Within DFT (r2SCAN), Na₂ZnCl₄ (I4̄2m, No. 121) is found to have an average volume per atom of 30.6 Å3/atom. Within DD-r2SCANH with spin-orbit coupling, alpha-Li₅GaO₄ is found to have a smallest vertical gap relative to the band gap E_g, both from DD-r2SCANH of 0.00 eV. Within r2SCAN+U, Fe₂MoO₄ (Imma, No. 74) is found to have a maximum magnetic moment on an individual atom of 3.98 μ_B, a magnetisation μ_0M of 0.14 T and an energy change from FM to the most stable non-FM ordering of -142 meV per magnetic atom. As measured, Fe2MoO4 (inverse spinel, Fd-3m) has a saturation moment per atom of 0.0257 μB (0 K). Within DFT (r2SCAN), schreibersite (Fe₃P) is found to have a maximum magnetic moment on an individual atom of 2.66 μ_B, a magnetisation μ_0M of 1.79 T, an absolute spin polarisation at the Fermi level of 37 % and an energy change from FM to the most stable non-FM ordering of 49 meV per magnetic atom. Measurements on it find an ordered moment of 1.25 μB (Fe3P type, for Fe, Fe(III) site, neutron diffraction) and a saturation magnetisation of 1.19 T (tetragonal, 293 K). LuAgF₄ (P1̄, No. 2) was studied in hybrid DFT (HSE06), where its average volume per atom equals 12.8 Å3/atom. Within DFT (r2SCAN), RbTaMoO₆ (Ima2, No. 46) is found to have a crystal density of 5.33 g/cc and a cohesive energy (E_coh) of 6.08 eV/atom. KNiO₂ (I4̄2d, No. 122) was studied in DFT (r2SCAN), where its crystal density equals 3.84 g/cc and its cohesive energy (E_coh) equals 3.95 eV/atom. Within hybrid DFT (HSE06), PbAl₂O(BO₃)₂ (R32, No. 155) is found to have a calculated minimum vertical gap between the valence and conduction bands of 6.07 eV, a crystal density of 3.85 g/cc and an energy above the convex hull of competing phases of 26 meV/atom. Lu₂Se₃ (Pbcn, No. 60) was studied in r2SCAN+rVV10, where its magnetic moment per atom equals 0.00 μB/atom. Within DFT (r2SCAN), K₂PtC₂ (P3̄m1, No. 164) is found to have an electronic contribution to the dielectric constant from r2SCAN of 6.89. Within DFT (r2SCAN), fluorite-type HgF₂ is found to have an elastic shear modulus of 19 GPa and a Young's modulus of 53 GPa. Within DFT (r2SCAN), BaAlSiH (P3̄m1, No. 164) is found to have a ΔE_f of -0.53 eV/atom. Within r2SCAN+U, NaVWCl₆ (P312, No. 149) is found to have an average volume per atom of 25.6 Å3/atom. Cs₂O₂ (Immm, No. 71) was studied in DFT (r2SCAN), where its ΔE_f equals -1.14 eV/atom. In the lab, it shows a formation enthalpy of -497.87 kJ/mol (298.15 K). Ra₂PdTeO₆ (Fm3̄m, No. 225) was studied in DFT (r2SCAN), where its crystal density equals 8.77 g/cc, its energy above the convex hull of competing phases equals 57 meV/atom and its cohesive energy (E_coh) equals 4.46 eV/atom. Within DFT (r2SCAN), Hf3Mn2Ir (P-3m1) (element: H) is found to have an average binding energy E_b of the hydrogen filling the structure of 0.29 eV.